First-principles data

At the GGA-PBEsol level, Zn<sub>2</sub>Ge<sub>3</sub>O<sub>8</sub> (space group C2/m, No. 12) shows a lowest zone-center optical phonon frequency (negative if imaginary) of 129.4 1/cm, a direction-averaged optical dielectric constant of 4.062 and a direction-averaged n(0) of 2.015.
According to r²SCAN, YAg<sub>2</sub>Ga<sub>2</sub> (space group I4/mmm, No. 139) has a theoretical density of 7.423 g/cm³, an average nearest-neighbor distance ⟨d<sub>NN</sub>⟩ of 2.744 Å, an a-axis length of 4.049 Å, a c of 12.12 Å and a mean distance d<sub>avg</sub> of the 8 nearest atoms from the Ga site of 2.752 Å.